Computed values

monoclinic AgLa2Si2 (space group C2/m, monoclinic) by r2SCAN-L (remark: doubtful: it includes the strain energy of another functional's geometry) -> formation energy from the elements -0.62 eV per atom
LaIrSn3 (space group I4mm) by r2SCAN+SOC -> formation energy from the elements -0.62 eV per atom
rhombohedral BrHHfS (space group R3m, rhombohedral), two-dimensional structure, 1 monolayer by MACE-MPA-0+D3(BJ) (machine-learned potential) -> formation energy from the elements -1.34 eV per atom
hexagonal Sb2SiZr6 (space group P-62m, hexagonal) by vdW-DF2 (remark: doubtful: it includes the strain energy of another functional's geometry) -> formation energy from the elements -0.45 eV per atom
Sr4NbSb3O14 (space group Cm) by SevenNet-l3i5 (machine-learned potential) -> formation energy from the elements -2.23 eV per atom
OsTe2 (space group Pnnm) by N12 -> formation energy from the elements -0.11 eV per atom
monoclinic GeS4Se4Sn3 (space group Pm, monoclinic) by rVV10 -> formation energy from the elements -0.33 eV per atom
Nb2O5 (space group C2/m) by r2SCAN -> formation energy from the elements -2.83 eV per atom; vs expt.: Nb2O5 (phase not stated): formation enthalpy = -442 kcal/mol
tetragonal As4Be2GeSi (space group I-4, tetragonal) by r2SCAN -> formation energy from the elements -0.27 eV per atom
Hf3Zr3GaSb2 (space group P-62m) by PET-OMAD-S (machine-learned potential) -> formation energy from the elements -0.64 eV per atom
orthorhombic B4LaW (space group Cmmm, orthorhombic) by PET-OMat-S (machine-learned potential) -> formation energy from the elements -0.45 eV per atom
orthorhombic Ag2CdGeSeTe3 (space group Ama2, orthorhombic) by r2SCAN -> formation energy from the elements -0.24 eV per atom
cubic PSr2 (space group Fd-3m, cubic) by SevenNet-l3i5 (machine-learned potential) -> formation energy from the elements -0.91 eV per atom
tetragonal GaInLaY (space group P4mm, tetragonal) by optPBE-vdW (remark: doubtful: it includes the strain energy of another functional's geometry) -> formation energy from the elements -0.56 eV per atom
K2NiF4-type O4RuSr2 by SevenNet-l3i5 (machine-learned potential) -> formation energy from the elements -2.08 eV per atom
orthorhombic Ag2HgLa4Sn (space group Pmmm, orthorhombic) by r2SCAN -> formation energy from the elements -0.49 eV per atom
monoclinic Hf2Se8TaTi (space group C2/m, monoclinic) by rev-vdW-DF2 -> formation energy from the elements -1.14 eV per atom
tetragonal Co4NbTi5 (space group P4/mmm, tetragonal) by PBEsol -> formation energy from the elements -0.32 eV per atom
tetragonal B2Mn2Y (space group I4/mmm, tetragonal) by LDA (remark: doubtful: it includes the strain energy of another functional's geometry) -> formation energy from the elements -0.43 eV per atom
tetragonal CoMg2MnN2Ni4 (space group I4/mmm, tetragonal) by r2SCAN (remark: not the ground state) -> formation energy from the elements -0.24 eV per atom
monoclinic N6Zn (space group C2, monoclinic) by r2SCAN -> formation energy from the elements 0.40 eV per atom; vs expt.: N6Zn (phase not stated): formation enthalpy = 52 kcal/mol (298.15 K)
Ba4Si5Ge3 (space group R3) by r2SCAN -> formation energy from the elements -0.48 eV per atom
ScFeSi (space group I4/mmm) by MACE-MPA-0 (machine-learned potential) -> formation energy from the elements -0.63 eV per atom
monoclinic Co2HfNb2Si4Ti (space group Cm, monoclinic) by r2SCAN -> formation energy from the elements -0.75 eV per atom